Calculated properties

The etch step (*O)2Si(CH3)2 + HF(g) → (*O)2SiF(CH3) + CH4(g) (HF replacing CH3) on SiO2 (amorphous, Si-CH3 coverage 4.1 nm⁻²) (at the Si atom initially bonded to two O (1.64, 1.65 Å) and two C (1.84, 1.85 Å), 1.84 Å bond cleaved, 1.45 nm² surface cell) was studied in r2SCAN+rVV10 (remark: may include the release of crowding strain; one patch of a glass that a learned potential made; one site of one small amorphous model), where its highest occupied eigenvalue of the reacted slab, referenced to the vacuum level, with no gas-phase products present equals -7.56 eV, its lowest unoccupied energy level of the slab relative to vacuum after the reaction step and removal of any gaseous product equals -1.12 eV and its outward surface dipole change per cell from before to after the step, with any gas-phase product removed equals 0.01 e Å.
Within HSE06//r2SCAN+rVV10, Si(100)-(2×1), with one H on each dimer atom, after adsorbing 5.1 HF per nm² (1.18 nm² cell) (remark: a rebuilt layer, which a real surface needn't reach; r2SCAN+rVV10 missed its lab check on level shifts) is found to have a highest occupied state of the slab relative to the vacuum level of -6.02 eV and an E_CBM − E_vac of the slab of -3.96 eV.
The reaction O-H* + ZrCl4 → O-ZrCl3* + HCl (first ligand exchange) on hydroxylated monoclinic HfO2(001), with 7.6 bridging OH per nm² (periodic cell with a 1.06 nm² cross section) was studied in r2SCAN+rVV10, where its ε_HOMO of the starting slab relative to the vacuum level equals -7.11 eV, its lowest unoccupied energy level of the starting slab with respect to vacuum equals -2.31 eV and its change in the supercell dipole moment along the outward surface normal from the pre-reaction surface to the TS equals -0.70 e Å.
An inhibitor layer of methanethiol (bound by MeSH + NH2* → CH3S* + NH3) on amorphous Si3N4 surface with 4.3 NH2 nm⁻² and 4.3 NH nm⁻² (1.16 nm² surface unit cell, packing density 0.9 molecules/nm²) was studied in r2SCAN+rVV10 (remark: one patch of a glass that a learned potential made; the slab has a lower form; this layer may not form), where its slab HOMO energy vs. vacuum equals -4.72 eV and its conduction-band edge of the slab with respect to the vacuum level equals -0.84 eV.
A full inhibitor layer of trimethoxy(propyl)silane (bound by Si(nPr)(OMe)3 → SiC5H13O2* + CH3O*) on a-MoO3 surface (4.1 OH nm⁻²) representing the native oxide of molybdenum (1.46 nm² surface unit cell, packing density 1.4 molecules/nm²) was studied in r2SCAN+rVV10 (remark: not fully relaxed; one patch of a glass that a learned potential made; the reference surface relaxed to a lower form), where its slab HOMO energy vs. vacuum equals -6.66 eV and its conduction-band edge of the slab with respect to the vacuum level equals -4.34 eV.
Within r2SCAN+rVV10, an inhibitor layer of pivalic acid (bound by tBuCOOH + OH* → C5H9O2* + H2O) on a-Al2O3 slab with 7.2 surface OH per nm² (1.11 nm² surface unit cell, packing density 0.9 molecules/nm²) (remark: one patch of a glass that a learned potential made; the slab has a lower form) is found to have a slab HOMO energy vs. vacuum of -6.09 eV and a conduction-band edge of the slab with respect to the vacuum level of -1.53 eV.
The etch step (*Ge)2(*SiH)GeH + F(g) → (*Ge)2(*SiH)Ge• + HF(g) (F• taking H) on dimerized Si0.5Ge0.5(100)-(2×1) with all dimer atoms singly capped by hydrogen (periodic slab with a lateral area of 1.22 nm²) was studied in r2SCAN+rVV10 (remark: its k-points omit Γ, so the gap may be too wide; one random arrangement of the alloy), where its position of the slab's highest filled level prior to reaction, with the vacuum level set to zero equals -5.06 eV, its pre-reaction lowest unoccupied energy level of the slab with respect to vacuum equals -3.37 eV, its highest occupied eigenvalue of the reacted slab, referenced to the vacuum level, with no gas-phase products present equals -4.99 eV and its lowest unoccupied energy level of the slab relative to vacuum after the reaction step and removal of any gaseous product equals -4.10 eV.
hydroxylated anatase TiO2(001) with 4.7 terminal OH/nm² after adsorption of 6.2 HCl/nm² (lateral cell area of 1.28 nm²) was studied in r2SCAN+rVV10, where its highest occupied state of the slab relative to the vacuum level equals -7.69 eV and its E_CBM − E_vac of the slab equals -5.39 eV.
Within r2SCAN+rVV10, the reaction PH2C(CH3)3(g) → PHC(CH3)3* + H* (dissociative adsorption; PHC(CH3)3 goes to the In atom and H to the P atom) at two top atoms that surface each other across a trough (bare In and bare P) on clean InP(110) (1.47 nm² cell) (remark: its k-points omit Γ, so the gap may be too wide) is found to have an ε_HOMO of the starting slab relative to the vacuum level of -5.61 eV and a lowest unoccupied energy level of the starting slab with respect to vacuum of -3.66 eV.
Within r2SCAN+rVV10, the etch step (*Ge)2(*GeH)GeF + HF(g) + H2O(g) → (*Ge)2GeF2 + *GeH2 + H2O(g) (HF breaking the Ge-Ge dimer bond, with H2O as the proton's relay) on H-terminated Ge(100)-(2×1) (one H per dimer atom) (periodic slab with a lateral area of 1.28 nm²) (remark: its k-points omit Γ, so the gap may be too wide) is found to have a position of the slab's highest filled level prior to reaction, with the vacuum level set to zero of -5.22 eV, a pre-reaction lowest unoccupied energy level of the slab with respect to vacuum of -3.83 eV and a highest occupied eigenvalue of the reacted slab, referenced to the vacuum level, with no gas-phase products present of -5.26 eV.
Within r2SCAN+rVV10, the etch step (*C)3SiH + HF(g) → (*C)3SiF + H2(g) (HF replacing H) on 4H-SiC(0001), with one H on each top Si atom (0.98 nm² cell) (remark: on the hexagonally stacked one of this polytype's two terraces) is found to have a position of the slab's highest filled level prior to reaction, with the vacuum level set to zero of -6.13 eV, a pre-reaction lowest unoccupied energy level of the slab with respect to vacuum of -3.29 eV and a Δμz per cell (TS − initial surface, z pointing out of the surface) of -0.03 e Å.
A neutral Y atom on Al's site in clean (11-20) AlN (periodic cell with a 1.07 nm² cross section) was studied in r2SCAN+rVV10 (remark: its k-points omit Γ, so the gap may be too wide), where its highest occupied level of the slab (with Y in the fifth atomic layer, relative to vacuum) equals -6.09 eV and its lowest unoccupied level of the slab (with Y in the fifth atomic layer, relative to vacuum) equals -2.06 eV.
A neutral N atom on Si's site in H/Si(001)-(2×1) surface (periodic cell with a 2.36 nm² cross section) was studied in r2SCAN+rVV10 (remark: includes a rearrangement of the surface; its k-points omit Γ, so the gap may be too wide), where its highest occupied level of the slab (with N in the third atomic layer (under a dimer row), relative to vacuum) equals -4.90 eV, its lowest unoccupied level of the slab (with N in the third atomic layer (under a dimer row), relative to vacuum) equals -3.82 eV, its highest occupied level of the slab (with N in the fourth atomic layer (between the dimer rows), relative to vacuum) equals -4.93 eV and its lowest unoccupied level of the slab (with N in the fourth atomic layer (between the dimer rows), relative to vacuum) equals -3.95 eV.
A neutral P atom on N's site in clean AlN(11-20) (1.07 nm² cell) was studied in r2SCAN+rVV10 (remark: its k-points omit Γ, so the gap may be too wide), where its highest occupied level of the slab (with P in the fifth atomic layer, relative to vacuum) equals -5.66 eV and its lowest unoccupied level of the slab (with P in the fifth atomic layer, relative to vacuum) equals -2.08 eV.
Within r2SCAN+rVV10, the etch step PF3(g) → F (on 1 Ga) + PF2 (on 1 Ga and 1 N) (PF3 breaking its P-F bond) on bare GaN(10-10) (0.99 nm² cell) is found to have a position of the slab's highest filled level prior to reaction, with the vacuum level set to zero of -5.88 eV, a pre-reaction lowest unoccupied energy level of the slab with respect to vacuum of -3.96 eV and a dipole change Δμ per cell along the outward surface normal (adsorbed-product state minus starting surface) of -0.27 e Å.